Within DFT-HSE06, LiRuPdIn (F-43m) is found to have an E_form of -0.20 eV per atom.
HRhSe2 (Pmn21) was studied in HSE06+D3(BJ), where its cell volume per atom equals 17.1 Å³/atom.
Within PBEsol+DMFT, ZrTiGeSi3 (C2) is found to have a long-time d-shell moment in the paramagnet (maximum over sites) of 0.107 Bohr magnetons, a largest equal-time local magnetic moment of any d shell of 1.620 Bohr magnetons and a mass enhancement m*/m of 1.059.
Within optB88-vdW, Ca2Rh3Pd (R-3m) (lattice parameters set to Ca2Rh3Ni values) is found to have a DOS within ~0.2 eV of E_F of 0.720 states/eV per atom.